Simulation summary

Compound	Space group	Case	Method	Remark	Result
MoN2 (molybdenum dinitride)	P63/mmc	at 300 K	DFT-r2SCAN	-	κL,a 120 W m-1 K-1; phonon thermal conductivity along b 120 W m-1 K-1; κL along c 140 W m-1 K-1
YHf3N4	P63/mmc	-	DFT-r2SCAN	-	1D u_rms(Y) at 298 K 0.052 Å; 1D u_rms(Hf) at 298 K 0.054 Å; 1D u_rms(N) at 298 K 0.061 Å
Sr3CdIrO6	R-3c	-	DFT-r2SCAN	-	F_vib(50 K) 50 meV per atom; F_vib(100 K) 48 meV per atom; F_vib(200 K) 35 meV per atom; F_vib(298 K) 14 meV per atom; F_vib(600 K) -91 meV per atom; F_vib(1000 K) -288 meV per atom
Ra2MgMoO6	Fm-3m	at 300 K	DFT-r2SCAN	-	median mean free path of heat carriers 59 nm; median vg (heat carriers) 2.7 km s⁻¹; thermal-conductivity-weighted median phonon lifetime 19 ps
Bi4MgO8	P1	-	DFT-r2SCAN	signs depend on the cell's orientation	r33^ion 10.9 pm/V; r11^ion -5.69 pm/V; r23^ion 5.60 pm/V; r42^ion 4.24 pm/V; r22^ion -0.59 pm/V; r61^ion -1.58 pm/V
Ba3CaIrO6	R-3c	-	DFT-r2SCAN	-	mean on-site interatomic force constant (IFC) for Ba 102 N/m; mean on-site interatomic force constant (IFC) for Ca 156 N/m; mean on-site interatomic force constant (IFC) for Ir 537 N/m; mean on-site interatomic force constant (IFC) for O 134 N/m
CaLaNS	R3m	at 600 K	DFT-r2SCAN	-	third- to second-order force ratio F3/F2 in percent at classical thermal displacements 21; percentage of the inverse lifetime of heat-carrying phonons due to four-phonon collisions 16; wave-like tunneling share of κL in percent 9
Rb2CaH4	I4/mmm	n-type conduction	r²SCAN+SOC	-	absolute Seebeck coefficient S(T = 900 K) at doping level N = 1e+18 cm⁻³ -719 μV/K; absolute Seebeck coefficient S(T = 900 K) at doping level N = 1e+19 cm⁻³ -520 μV/K; absolute Seebeck coefficient S(T = 900 K) at doping level N = 1e+20 cm⁻³ -323 μV/K; absolute Seebeck coefficient S(T = 900 K) at doping level N = 1e+21 cm⁻³ -137 μV/K
Y7ScO12	C2/c	at 300 K	DFT-r2SCAN	-	κL,a 9.5 W m-1 K-1; phonon thermal conductivity along b 9.5 W m-1 K-1; κL along c 9.7 W m-1 K-1
ZnMnFe4O8	F-43m	at 600 K	r²SCAN+U	-	lattice component of thermal conductivity (κl) 8.1 W m-1 K-1; isotopically pure lattice thermal conductivity 8.1 W m-1 K-1; phonon thermal conductivity κph in grains of size 100 nm 4.9 W m-1 K-1; thermal diffusivity of the lattice 2.3 mm²/s; volumetric heat capacity at constant volume 3.54 MJ/(m³ K); heat-capacity-weighted anharmonic phonon linewidth as a percentage of frequency 4.3
BaCu2F8	C2	-	DFT-r2SCAN	-	largest longitudinal piezoelectric stress constant 0.39 C m⁻²; piezoelectric coefficient d33 maximized over crystal orientation 12.6 pC/N; largest shear piezoelectric strain coefficient 17.0 pC/N; hydrostatic charge coefficient dh (absolute value) 8.9 pC/N; maximum longitudinal piezoelectric voltage coefficient g33* 178 mV m/N; maximum k_t² 5.2 %
SrCaZn2F8	I-4	-	DFT-r2SCAN	-	rms vibrational amplitude of fluorine in the c direction at 298 K 0.129 Å; u_rms,⊥c(F, 298 K) 0.141 Å